First-principles data

At the DFT-LDA level, GeSi5C6 in P3m1, #156 (+3% [11-20] uniaxial strain, lateral dimensions fixed) shows an effective mass of electrons of 0.41 m₀.
At the DFT (PBE) level, 2H-copper gallium oxide (biaxially strained by +1.5% in the (0001) plane) shows an effective mass of electrons of 0.45 m₀.
At the DFT (PBEsol) level, 2H-AuAlO2 (biaxially strained by -0.5% in the (0001) plane) shows an effective mass of electrons of 0.53 m₀.
According to DFT (PBE), ScCu2GaO4 in P-3m1, #164 has an effective mass of electrons of 0.47 m₀.
According to RPBE, Rb2NiTe2 in Immm, #71 has an effective mass of electrons of 0.57 m₀.
At the DFT (PBEsol) level, KRbInAgCl6 in F-43m, #216 shows an effective mass of electrons of 0.26 m₀.
At the GLLB-SC level, InGaO3 in Cm, #8 (biaxially strained by +3.6% in the (001) plane) shows an effective mass of electrons of 0.25 m₀.
According to mBJ, anatase TiO2 in I41/amd (+1.6% biaxial strain in the (100) plane) has an effective mass of electrons of 0.88 m₀. In experiments on unstrained TiO2 (anatase, I41/amd), the electron mass is 1 m_e (approximate).
At the DFT (PBE) level, HfSi5N8 in Pm, #6 (in the GeSi5N8 lattice) (remark: doubtful) shows an effective mass of electrons of 0.94 m₀.
According to DFT (PBE), SnPb2SeTe2 in Imm2, #44 (remark: doubtful) has an effective mass of electrons of 0.31 m₀.
According to r2SCAN meta-GGA, Li2ZrSO6 in R3, #146 has an effective mass of electrons of 0.90 m₀.
According to WC, rocksalt calcium sulfide in Fm-3m, #225 ((001)-plane biaxial strain: +1.5%, cell clamped out of plane) (remark: doubtful) has an effective mass of electrons of 0.43 m₀.
According to DFT (PBE), a 2D form of hafnium disulfide has an effective mass of electrons of 0.43 m₀.
According to DFT (PBE), BaCaSn2O6 in P4/mmm has an effective mass of electrons of 0.17 m₀.
According to DFT (PBEsol), ordered Ga1.5Al0.5O3 in Cm, #8 ((001)-plane biaxial strain: +1.6%, cell clamped out of plane) has an effective mass of electrons of 0.26 m₀.
According to PBEsol+D3, Al4As3Sb in Cm (+1% biaxial strain in the (010) plane) has an effective mass of electrons of 0.09 m₀.
According to PBE+D3(BJ), Sn5ZnO6 in Pmm2, #25 (uniaxially strained by +1% along [010]) (remark: doubtful: the gap is so narrow that the bands may be inverted) has an effective mass of electrons of 0.43 m₀.
According to DFT-LDA, beta-copper(I) chloride (uniaxially strained by -0.8% along [1-100]) has an effective mass of electrons of 0.18 m₀. Measurements on unstrained CuCl (F-43m) find an electron mass of 0.43 m_e.
According to DFT (PBEsol), KAuTe5 in Ibam, #72 has an effective mass of electrons of 0.34 m₀.
According to DFT (PBEsol), Pb2HfSnO6 in P4/mmm, #123 has an effective mass of electrons of 0.28 m₀.
According to DFT (PBE), α-NaH2N in Fddd (+4.5% uniaxial strain along [001]) has an effective mass of electrons of 0.45 m₀.
According to PBE+D3, orthorhombic perovskite sodium magnesium fluoride (+4.5% [100] uniaxial strain, lateral dimensions fixed) has an effective mass of electrons of 0.53 m₀.
According to DFT (PBEsol), YIn2N3 in P-3m1, #164 has an effective mass of electrons of 0.13 m₀.
At the DFT (PBE) level, K3Cu3As2 in R-3m (+3% biaxial strain in the (0001) plane) shows an effective mass of electrons of 0.46 m₀.